Computed values

We ran HSE06 on r2SCAN geometries on an O atom (bonded to 3 In; 3.70 Å from the defect) at an O vacancy (charge +2; the missing O was bonded to 2 In and 2 Zn; nearest metals Zn at 2.1 Å, Zn at 2.3 Å, In at 2.4 Å, In at 2.4 Å and Zn at 2.8 Å) in indium zinc oxide (amorphous, 1 In per 2 Zn) (remark: such values missed their lab check; a learned potential made the glass; includes a lasting rearrangement of the glass) and found that its quadrupole coupling C_Q of ¹⁷O is 4.80 MHz.

We ran LAK on r2SCAN geometries on an O atom (bonded to 2 In and 1 Ga; 2.68 Å from the defect) at an O vacancy (charge +2; the missing O was bonded to 2 In and 2 Zn; nearest metals In at 2.3 Å, In at 2.6 Å, Zn at 2.7 Å, Zn at 3.0 Å and Zn at 3.1 Å) in amorphous In-Ga-Zn-O (In:Ga:Zn = 2:1:3) (remark: such values missed their lab check; a learned potential made the glass) and found that its quadrupole coupling C_Q of ¹⁷O is 3.02 MHz.

We ran r2SCAN meta-GGA on an O atom (bonded to 2 In and 1 Ga at 1.82 to 2.21 Å) in amorphous In-Ga oxide (In:Ga = 1:2) (defect-free, quenched sample 8) (remark: such values missed their lab check; a learned potential made the glass) and found that its quadrupole coupling C_Q of ¹⁷O is 5.27 MHz and its field-gradient asymmetry η is 0.48.

We ran HSE06 on r2SCAN geometries on an O atom (bonded to 3 In and 1 Ga; 2.65 Å from the defect) at an O vacancy (charge 0; the missing O was bonded to 3 In and 1 Ga; nearest metals In at 1.7 Å, Ga at 1.8 Å, In at 2.2 Å, In at 2.6 Å and Ga at 3.0 Å) in indium gallium oxide (amorphous, 1 In per 1 Ga) (remark: such values missed their lab check; a learned potential made the glass) and found that its quadrupole coupling C_Q of ¹⁷O is 2.46 MHz.